DFT results

DFT-PBE run on CsCl-type TiCo finished: net magnetic moment μ = 0.4 μB per atom
DFT-PBE run on CoFe2, thin (001)-oriented layer, t_film ≈ 12 Å, surface ∥ parent {110}_cubic, outermost Fe → Ru finished: net magnetic moment μ = 1.5 μB per atom
DFT (LDA) run on 1T-VTe2 (space group No. 164), 2D sheet, 1 monolayer finished: net magnetic moment μ = 0.2 μB per atom
DFT-PBEsol run on GaAlFe4O8 (space group No. 216) finished: net magnetic moment μ = 1.3 μB per atom